Computed values

CuUBr$_{6}$ (C2, no. 5) | r2SCAN+rVV10 | site moments (Cu): -0.07 μB | site moments (U): 1.25 μB
CoMnFeO$_{4}$ (P4$_{1}$22, no. 91) | r2SCAN+U | site moments (Co): -2.46 μB | site moments (Mn): 3.37 μB | site moments (Fe): 3.97 μB
Li$_{4}$Np$_{3}$TiS$_{8}$ (R$\bar{3}$m, no. 166) | r²SCAN | site moments (Np): 3.55 μB | site moments (Ti): 1.02 μB
K$_{3}$Gd(PO$_{4}$)$_{2}$ (P2$_{1}$/m, no. 11) | r²SCAN | site moments (Gd): 6.86 μB